Calculated properties

beta-gallium sesquioxide, pair made of iron incorporated on the gallium sublattice and indium incorporated on the gallium sublattice (Fe_Ga–In_Ga), charge 0, spin 5/2, on the Ga site with 6 O at a mean 2.00 Å and the Ga site with 6 O at a mean 2.00 Å, about C1 symmetry, nucleus: Ga with 4 O at 1.82 to 1.85 Å, 3.35 Å from the atom with the most spin | HSE06 (remark: the isotropic part lacks core polarization) | smallest-magnitude principal value of the ⁶⁹Ga hyperfine tensor: 5.98 MHz | gallium-69 hyperfine parameter along the principal axis of second-strongest coupling: 6.55 MHz | largest-magnitude principal value of the ⁶⁹Ga hyperfine tensor: 8.95 MHz
wurtzite GaN [P63mc], interstitial Mo, charge +3, spin 3/2, about Cs symmetry, nucleus: Ga with 4 N at 1.94 to 1.96 Å, 3.89 Å from the atom with the most spin | HSE06 (remark: the isotropic part lacks core polarization) | smallest-magnitude principal value of the ⁶⁹Ga hyperfine tensor: 10.8 MHz | gallium-69 hyperfine parameter along the principal axis of second-strongest coupling: 11.6 MHz | largest-magnitude principal value of the ⁶⁹Ga hyperfine tensor: 15.7 MHz